First-principles data

Task: estimate the r2SCAN+rVV10 result for Cs2HgI (Cmcm).
Answer: imaginary part of the interband dielectric function at 0.5 eV 1.0, imaginary part of the interband dielectric function at 0.75 eV 1.4, imaginary part of the interband dielectric function at 1 eV 2.4, imaginary part of the interband dielectric function at 1.25 eV 2.9, imaginary part of the interband dielectric function at 1.5 eV 2.3 and imaginary part of the interband dielectric function at 2 eV 1.9

Task: estimate the r2SCAN meta-GGA result for ZrCoGe (P4/nmm).
Answer: imaginary part of the interband dielectric function at 3 eV 15 and imaginary part of the interband dielectric function at 5 eV 11

Task: estimate the r2SCAN meta-GGA result for Ti4ZnAl5 (P4/m).
Answer: imaginary part of the interband dielectric function at 3 eV 13 and imaginary part of the interband dielectric function at 5 eV 11

Task: estimate the r2SCAN meta-GGA result for Ti6CN (P-31c).
Answer: imaginary part of the interband dielectric function at 0.5 eV 65, imaginary part of the interband dielectric function at 0.75 eV 46, imaginary part of the interband dielectric function at 1 eV 27, imaginary part of the interband dielectric function at 1.25 eV 29, imaginary part of the interband dielectric function at 1.5 eV 26 and imaginary part of the interband dielectric function at 2 eV 21

Task: estimate the r2SCAN meta-GGA result for Y3Ni6Ge2 (Im-3m).
Answer: imaginary part of the interband dielectric function at 0.5 eV 93, imaginary part of the interband dielectric function at 0.75 eV 50, imaginary part of the interband dielectric function at 1 eV 23, imaginary part of the interband dielectric function at 1.25 eV 22, imaginary part of the interband dielectric function at 1.5 eV 46 and imaginary part of the interband dielectric function at 2 eV 26

Task: estimate the r2SCAN meta-GGA result for LaRhGeO (P4/nmm).
Answer: imaginary part of the interband dielectric function at 0.5 eV 0.62, imaginary part of the interband dielectric function at 0.75 eV 0.17, imaginary part of the interband dielectric function at 1 eV 4.9, imaginary part of the interband dielectric function at 1.25 eV 11, imaginary part of the interband dielectric function at 1.5 eV 12 and imaginary part of the interband dielectric function at 2 eV 15

Task: estimate the r2SCAN meta-GGA result for Sc4In3Ga (P4/mmm).
Answer: imaginary part of the interband dielectric function at 3 eV 15 and imaginary part of the interband dielectric function at 5 eV 11

Task: estimate the r2SCAN meta-GGA result for MgHfPdAu (F-43m).
Answer: imaginary part of the interband dielectric function at 0.5 eV 114, imaginary part of the interband dielectric function at 0.75 eV 40, imaginary part of the interband dielectric function at 1 eV 18, imaginary part of the interband dielectric function at 1.25 eV 9.5, imaginary part of the interband dielectric function at 1.5 eV 7.2 and imaginary part of the interband dielectric function at 2 eV 5.8

Task: estimate the r2SCAN meta-GGA result for Pd2Pt5B2 (P-1).
Answer: imaginary part of the interband dielectric function at 0.5 eV 111, imaginary part of the interband dielectric function at 0.75 eV 54, imaginary part of the interband dielectric function at 1 eV 36, imaginary part of the interband dielectric function at 1.25 eV 27, imaginary part of the interband dielectric function at 1.5 eV 22 and imaginary part of the interband dielectric function at 2 eV 16

Q: What does r2SCAN meta-GGA give for Sc3Pt4Al (P4/mmm)?
A: The imaginary part of the interband dielectric function at 3 eV is 4.6 and the imaginary part of the interband dielectric function at 5 eV is 15.

Q: What does r2SCAN meta-GGA give for Ba2AgGe (P21/m)?
A: The imaginary part of the interband dielectric function at 0.5 eV is 6.3, the imaginary part of the interband dielectric function at 0.75 eV is 13, the imaginary part of the interband dielectric function at 1 eV is 20, the imaginary part of the interband dielectric function at 1.25 eV is 18, the imaginary part of the interband dielectric function at 1.5 eV is 16 and the imaginary part of the interband dielectric function at 2 eV is 11.

Q: What does r2SCAN meta-GGA give for Pr2Zn5Sn (Cmcm)?
A: The imaginary part of the interband dielectric function at 3 eV is 17 and the imaginary part of the interband dielectric function at 5 eV is 7.6.